Cl9Cu2PuRb3 in C2/m by r2SCAN+rVV10 => volume per atom 26.2 Å3/atom
CaLa3N4 in Pm-3m by DFT (r2SCAN) => volume per atom 17.7 Å3/atom
B2IrLa2N2Rh in P-4m2 by DFT (r2SCAN) => volume per atom 14.1 Å3/atom
Li2O6V3 in P1 by r2SCAN+U => volume per atom 9.7 Å3/atom